MnTa4 (I4/m, no. 87), (110) facet, 15.3 Å thick by DFT-r2SCAN -> workfunction 4.13 eV
Al2Pd4TiHf (P-6m2, no. 187) by DFT-r2SCAN -> DOS within ~0.4 eV of EF 0.561 states/eV per atom
La4Po3Te (Pm-3m, no. 221) by DFT-r2SCAN -> theoretical bandgap energy 0.00 eV
Ti4AuN3 (P63/mmc) by DFT-PBEsol -> DOS within ~0.4 eV of EF 0.445 states/eV per atom, GH 119.7 GPa, Hill-averaged Young's modulus 306.8 GPa, C11 420.2 GPa, C12 137.2 GPa, C13 146.5 GPa
HfY2MgO6 (P2_1/c, no. 14) by MACE-MPA-0 (machine-learned potential) -> atomic volume 12.4 Å3/atom
NiPd3Se4 (P4_2/m, no. 84), neutral native nickel interstitial (Ni_i), pure-element reservoirs, 32-atom supercell by rVV10 (remark: doubtful: it includes the strain energy of another functional's geometry) -> defect formation enthalpy ΔHf 1.38 eV
Rh5Ru4 (I4/mmm, no. 139), (100) facet, 8.0 Å thick by vdW-DF3-opt1 -> workfunction 4.71 eV
Ba6Mg6As5PH6 (P31m) by mBEEF -> atomic volume 22.7 Å3/atom
Ga2Ni4YLa (P-6m2, no. 187), substitutional copper impurity at the nickel site (Cu_Ni) (next to 3 Ga, 1 La, 3 Ni and 3 Y), 1/16 substitution by DFT-HSE06 -> ΔE_sub 0.31 eV
TaSnSe2 (P63/mmc), (11-20) surface, 5.1 Å film by DFT-r2SCAN -> DOS within ~0.2 eV of EF 0.531 states/eV per atom
Ga6Au3Sr2 (P-62m, no. 189), (10-10) facet, 20.3 Å thick by DFT-PBEsol -> surface energy per unit area 0.91 J/m2
Mn3Sn2 (R-3m), (10-11) surface, 8.9 Å film by DFT-r2SCAN (remark: not the ground state) -> magnetization M 2.26 Bohr magnetons per atom
PdPt3Se8, neutral palladium monovacancy (V_Pd) in a sheet, pure-element reservoirs, 48-atom supercell by DFT-PBEsol -> defect formation enthalpy ΔHf 2.94 eV
CuTaTi (P4/nmm, no. 129), (100) facet, 4.8 Å thick by DFT-HSE06 -> theoretical bandgap energy 0.00 eV
SnCd3Se4 (P4/mmm, no. 123), neutral antisite selenium on the cadmium sublattice (Se_Cd) (site 1 of 2), pure-element reservoirs, 32-atom supercell by DFT-PBEsol -> defect formation enthalpy ΔHf 1.64 eV
TiV2 (I4/mmm), (110) surface, 8.6 Å film by HSEsol -> workfunction 4.80 eV